Simulation summary

Within SevenNet-l3i5 (machine-learned potential), a Li atom occupying a Se lattice site (Li_Se) (site 1 of 2) in gamma-InSe (1 in 14) (remark: doubtful: it includes the strain energy of another functional's geometry) is found to have an energy of substitution of 0.9 eV.
P substituting for S (site 3 of 3) in Sn4S3Se3Te2 (space group Pm) (1 in 6) was studied in HSE06+D3(BJ), where its energy of substitution equals 1.4 eV.
Within DFT-PBEsol, a Nb atom occupying a W lattice site (Nb_W) (site 1 of 2) in W4MoC5 (space group P-6m2, #187) (1 in 16) is found to have an energy of substitution of 0.1 eV.
Within r2SCAN+rVV10, Ta substituting for Ti in Co2TiO4 (space group Imma) (1 in 4) (remark: not the ground state) is found to have an energy of substitution of 1.2 eV.